{"compound": "Sn3As2Te", "space_group": "#164", "method": "PBEsol", "logarithmic mean energy of the phonons that couple [meV]": 11.1, "London penetration depth without defects [nm]": 34, "coherence length without defects [nm]": 223, "spread of the superconducting gap over the Fermi surface [%]": 27, "product of λ and the phonons' mean square energy [meV²]": 119}
{"compound": "hexagonal NbB2", "method": "PBEsol", "logarithmic mean energy of the phonons that couple [meV]": 33.0, "London penetration depth without defects [nm]": 30, "coherence length without defects [nm]": 80, "spread of the superconducting gap over the Fermi surface [%]": 50, "product of λ and the phonons' mean square energy [meV²]": 1462}
{"compound": "LaSi2", "space_group": "#191", "method": "PBEsol", "logarithmic mean energy of the phonons that couple [meV]": 17.5, "London penetration depth without defects [nm]": 45, "coherence length without defects [nm]": 40, "spread of the superconducting gap over the Fermi surface [%]": 21, "product of λ and the phonons' mean square energy [meV²]": 580}
{"compound": "Li2ScTiB6", "space_group": "#187", "method": "PBEsol", "logarithmic mean energy of the phonons that couple [meV]": 54.1, "London penetration depth without defects [nm]": 63, "coherence length without defects [nm]": 684, "spread of the superconducting gap over the Fermi surface [%]": 406, "product of λ and the phonons' mean square energy [meV²]": 1619}
{"compound": "CaCu2Si2", "space_group": "#139", "method": "PBEsol", "logarithmic mean energy of the phonons that couple [meV]": 21.7, "product of λ and the phonons' mean square energy [meV²]": 215}
{"compound": "Ti4N3", "space_group": "#65", "system": "spin-orbit: if heavy", "method": "r²SCAN", "logarithmic mean energy of the phonons that couple [meV]": 34.8, "London penetration depth without defects in r2SCAN, with any correction for spin-orbit coupling [nm]": 58, "coherence length without defects in r2SCAN, with any correction for spin-orbit coupling [nm]": 230, "spread of the superconducting gap over the Fermi surface in r2SCAN, with any correction for spin-orbit coupling [%]": 85, "product of λ and the phonons' mean square energy in r2SCAN, with any correction for spin-orbit coupling [meV²]": 882}
{"compound": "Ti4P3S", "space_group": "#164", "system": "spin-orbit: if heavy", "method": "r²SCAN", "logarithmic mean energy of the phonons that couple [meV]": 25.9, "product of λ and the phonons' mean square energy in r2SCAN, with any correction for spin-orbit coupling [meV²]": 268}
{"compound": "LiC5", "space_group": "#65", "system": "spin-orbit: if heavy", "method": "r²SCAN", "logarithmic mean energy of the phonons that couple [meV]": 76.3, "London penetration depth without defects in r2SCAN, with any correction for spin-orbit coupling [nm]": 41, "coherence length without defects in r2SCAN, with any correction for spin-orbit coupling [nm]": 517, "spread of the superconducting gap over the Fermi surface in r2SCAN, with any correction for spin-orbit coupling [%]": 32, "product of λ and the phonons' mean square energy in r2SCAN, with any correction for spin-orbit coupling [meV²]": 6785}
{"compound": "Sc3H2S2", "space_group": "#166", "system": "spin-orbit: if heavy", "method": "r²SCAN", "logarithmic mean energy of the phonons that couple [meV]": 24.5, "London penetration depth without defects in r2SCAN, with any correction for spin-orbit coupling [nm]": 54, "coherence length without defects in r2SCAN, with any correction for spin-orbit coupling [nm]": 714, "product of λ and the phonons' mean square energy in r2SCAN, with any correction for spin-orbit coupling [meV²]": 623}
{"compound": "trigonal BaSi2", "space_group": "#164", "method": "PBEsol", "logarithmic mean energy of the phonons that couple [meV]": 19.8, "London penetration depth without defects [nm]": 58, "coherence length without defects [nm]": 1993, "product of λ and the phonons' mean square energy [meV²]": 260}
{"compound": "ScTi4N5", "space_group": "#87", "system": "spin-orbit: if heavy", "method": "r²SCAN", "logarithmic mean energy of the phonons that couple [meV]": 34.3, "London penetration depth without defects in r2SCAN, with any correction for spin-orbit coupling [nm]": 41, "coherence length without defects in r2SCAN, with any correction for spin-orbit coupling [nm]": 49, "spread of the superconducting gap over the Fermi surface in r2SCAN, with any correction for spin-orbit coupling [%]": 39, "product of λ and the phonons' mean square energy in r2SCAN, with any correction for spin-orbit coupling [meV²]": 1260}
{"compound": "Ti4NbN5", "space_group": "I4/m", "system": "spin-orbit: if heavy", "method": "r²SCAN", "logarithmic mean energy of the phonons that couple [meV]": 28.1, "London penetration depth without defects in r2SCAN, with any correction for spin-orbit coupling [nm]": 41, "coherence length without defects in r2SCAN, with any correction for spin-orbit coupling [nm]": 35, "spread of the superconducting gap over the Fermi surface in r2SCAN, with any correction for spin-orbit coupling [%]": 75, "product of λ and the phonons' mean square energy in r2SCAN, with any correction for spin-orbit coupling [meV²]": 1100}
{"compound": "Co3BeSi4", "space_group": "#166", "method": "r²SCAN", "logarithmic mean energy of the phonons that couple [meV]": 27.3, "London penetration depth without defects in r2SCAN [nm]": 48, "coherence length without defects in r2SCAN [nm]": 2097, "product of λ and the phonons' mean square energy in r2SCAN [meV²]": 400}
{"compound": "Y4Se3S", "space_group": "#139", "method": "PBEsol", "logarithmic mean energy of the phonons that couple [meV]": 12.0, "London penetration depth without defects [nm]": 44, "coherence length without defects [nm]": 154, "spread of the superconducting gap over the Fermi surface [%]": 54, "product of λ and the phonons' mean square energy [meV²]": 159}
{"compound": "MoRe", "space_group": "#221", "method": "r²SCAN", "logarithmic mean energy of the phonons that couple [meV]": 14.2, "London penetration depth without defects in r2SCAN [nm]": 33, "coherence length without defects in r2SCAN [nm]": 20, "spread of the superconducting gap over the Fermi surface in r2SCAN [%]": 33, "product of λ and the phonons' mean square energy in r2SCAN [meV²]": 384}
{"compound": "Tc7N", "space_group": "#148", "method": "PBEsol", "logarithmic mean energy of the phonons that couple [meV]": 20.2, "London penetration depth without defects [nm]": 55, "coherence length without defects [nm]": 23, "spread of the superconducting gap over the Fermi surface [%]": 20, "product of λ and the phonons' mean square energy [meV²]": 505}
{"compound": "BaAlGe", "space_group": "#194", "method": "PBEsol", "logarithmic mean energy of the phonons that couple [meV]": 7.2, "London penetration depth without defects [nm]": 83, "coherence length without defects [nm]": 45, "spread of the superconducting gap over the Fermi surface [%]": 32, "product of λ and the phonons' mean square energy [meV²]": 139}
{"compound": "Sc2ZrMo2C5", "space_group": "R3m", "method": "PBEsol", "logarithmic mean energy of the phonons that couple [meV]": 15.0, "London penetration depth without defects [nm]": 81, "coherence length without defects [nm]": 10, "spread of the superconducting gap over the Fermi surface [%]": 61, "product of λ and the phonons' mean square energy [meV²]": 1526}
{"compound": "Ti2NbC3", "space_group": "#164", "method": "r²SCAN", "logarithmic mean energy of the phonons that couple [meV]": 39.1, "London penetration depth without defects in r2SCAN [nm]": 47, "coherence length without defects in r2SCAN [nm]": 209, "spread of the superconducting gap over the Fermi surface in r2SCAN [%]": 35, "product of λ and the phonons' mean square energy in r2SCAN [meV²]": 1260}
{"compound": "LiBe", "space_group": "#227", "system": "spin-orbit: if heavy", "method": "r²SCAN", "logarithmic mean energy of the phonons that couple [meV]": 36.4, "London penetration depth without defects in r2SCAN, with any correction for spin-orbit coupling [nm]": 30, "coherence length without defects in r2SCAN, with any correction for spin-orbit coupling [nm]": 209, "spread of the superconducting gap over the Fermi surface in r2SCAN, with any correction for spin-orbit coupling [%]": 19, "product of λ and the phonons' mean square energy in r2SCAN, with any correction for spin-orbit coupling [meV²]": 918}
{"compound": "Sc3ZrN3", "space_group": "Cm", "system": "spin-orbit: if heavy", "method": "r²SCAN", "logarithmic mean energy of the phonons that couple [meV]": 38.0, "product of λ and the phonons' mean square energy in r2SCAN, with any correction for spin-orbit coupling [meV²]": 631}
{"compound": "Zr6N5", "space_group": "#123", "method": "PBEsol", "logarithmic mean energy of the phonons that couple [meV]": 23.5, "London penetration depth without defects [nm]": 56, "coherence length without defects [nm]": 27, "spread of the superconducting gap over the Fermi surface [%]": 35, "product of λ and the phonons' mean square energy [meV²]": 966}
{"compound": "kotulskite (PdTe)", "method": "PBEsol", "logarithmic mean energy of the phonons that couple [meV]": 9.8, "London penetration depth without defects [nm]": 43, "coherence length without defects [nm]": 164, "spread of the superconducting gap over the Fermi surface [%]": 38, "product of λ and the phonons' mean square energy [meV²]": 95}
{"compound": "La2YMg2", "space_group": "#139", "method": "PBEsol", "logarithmic mean energy of the phonons that couple [meV]": 8.5, "London penetration depth without defects [nm]": 76, "coherence length without defects [nm]": 86, "spread of the superconducting gap over the Fermi surface [%]": 90, "product of λ and the phonons' mean square energy [meV²]": 84}
{"compound": "Ba2AuO4", "space_group": "I4/mmm", "method": "PBEsol", "logarithmic mean energy of the phonons that couple [meV]": 32.5, "London penetration depth without defects [nm]": 59, "coherence length without defects [nm]": 1165, "product of λ and the phonons' mean square energy [meV²]": 723}
{"compound": "Ti3VMoC5", "space_group": "#160", "method": "PBEsol", "logarithmic mean energy of the phonons that couple [meV]": 32.3, "London penetration depth without defects [nm]": 67, "coherence length without defects [nm]": 104, "spread of the superconducting gap over the Fermi surface [%]": 91, "product of λ and the phonons' mean square energy [meV²]": 1083}
{"compound": "Li3Pd2CuH9", "space_group": "#164", "method": "PBEsol", "logarithmic mean energy of the phonons that couple [meV]": 53.0, "London penetration depth without defects [nm]": 41, "coherence length without defects [nm]": 94, "spread of the superconducting gap over the Fermi surface [%]": 38, "product of λ and the phonons' mean square energy [meV²]": 4936}
{"compound": "YSc2ZrTiN5", "space_group": "R3m", "system": "spin-orbit: if heavy", "method": "r²SCAN", "logarithmic mean energy of the phonons that couple [meV]": 35.5, "London penetration depth without defects in r2SCAN, with any correction for spin-orbit coupling [nm]": 52, "coherence length without defects in r2SCAN, with any correction for spin-orbit coupling [nm]": 234, "spread of the superconducting gap over the Fermi surface in r2SCAN, with any correction for spin-orbit coupling [%]": 35, "product of λ and the phonons' mean square energy in r2SCAN, with any correction for spin-orbit coupling [meV²]": 948}
{"compound": "Nb4CAs3", "space_group": "P63/mmc", "system": "spin-orbit: if heavy", "method": "r²SCAN", "logarithmic mean energy of the phonons that couple [meV]": 25.5, "product of λ and the phonons' mean square energy in r2SCAN, with any correction for spin-orbit coupling [meV²]": 255}
{"compound": "cubic ZrN", "method": "PBEsol", "logarithmic mean energy of the phonons that couple [meV]": 32.3, "London penetration depth without defects [nm]": 29, "coherence length without defects [nm]": 100, "spread of the superconducting gap over the Fermi surface [%]": 43, "product of λ and the phonons' mean square energy [meV²]": 1152}
{"compound": "delta′-LiAl3", "space_group": "#221", "system": "spin-orbit: if heavy", "method": "r²SCAN", "logarithmic mean energy of the phonons that couple [meV]": 27.0, "London penetration depth without defects in r2SCAN, with any correction for spin-orbit coupling [nm]": 26, "coherence length without defects in r2SCAN, with any correction for spin-orbit coupling [nm]": 4294, "product of λ and the phonons' mean square energy in r2SCAN, with any correction for spin-orbit coupling [meV²]": 343}
{"compound": "V4CAs3", "space_group": "#194", "system": "spin-orbit: if heavy", "method": "r²SCAN", "logarithmic mean energy of the phonons that couple [meV]": 30.0, "product of λ and the phonons' mean square energy in r2SCAN, with any correction for spin-orbit coupling [meV²]": 417}